Task: estimate the DFT-PBEsol result for the band of the O-H stretch of hydrogen-bonded OH bonded to Si (one mode per cell) at the reacting site after the step O-H* + RuCp2 → O-Ru(C5H5)* + CpH on hydroxylated (101) face of α-cristobalite SiO2 with 4.9 OH nm⁻² present as single silanols (1.6 nm² cell) (remark: not checked against measurements; the product may have lower forms; rough, from few k-points).
Answer: infrared intensity (per cell, summed over both in-plane directions) 1400 km/mol

Task: estimate the DFT-PBEsol result for the band of the symmetric Si-H stretch of SiH3 bonded to Ge (one mode per cell) at the reacting site after the step SiH3CH3(g) → SiH3* + CH3* (at the two atoms of one dimer (bare Ge and bare Ge)) on otherwise H-terminated Si(001)-2×1 (2.4 nm² cell) (remark: not checked against measurements; the product may have lower forms; rough, from few k-points).
Answer: infrared intensity (per cell, summed over both in-plane directions) 22 km/mol

Task: estimate the r2SCAN+rVV10 result for the band of the rock of NH2 bonded to two Si (one mode per cell) at the reacting site before the step N-MoF5* + NH3 → N-MoF4(NH2)* + HF (earlier: MoF6 binds at N-H and loses F as HF; one surface proton had also moved) on (0001) surface of β-Si3N4 bearing 6.0 NH2 and 6.0 NH per square nanometer (1.5 nm² cell) (remark: not checked against measurements; less sure, as it couples to atoms that were held).
Answer: infrared intensity (per cell, field normal to the surface) 1.7 km/mol

Q: What does DFT-PBEsol give for the band of the O-H stretch of hydrogen-bonded OH bonded to two Hf (the higher in wavenumber of 2 such; one mode per cell) at the reacting site after the step O-H* + HfCl4 → O-HfCl3* + HCl on hydroxylated monoclinic HfO2(001), with 7.6 bridging OH per nm² (1.1 nm² cell) (remark: not checked against measurements; the product may have lower forms; rough, from few k-points)?
A: The infrared intensity (per cell, summed over both in-plane directions) is 830 km/mol.

Task: estimate the DFT-PBEsol result for the band of the bend of CH bonded to two C and Hf (mixed with the bend of OH bonded to two Al; the 6th highest in wavenumber of 8 such; one mode per cell) at the reacting site after the step O-H* + Hf(MeCp)2Me(OMe) → O-Hf(MeCp)2(OMe)* + CH4 on hydroxylated α-Al2O3(0001) surface with 15.3 bridging OH groups per nm² (1.4 nm² cell) (remark: not checked against measurements; the product may have lower forms).
Answer: infrared intensity (per cell, field normal to the surface) 30 km/mol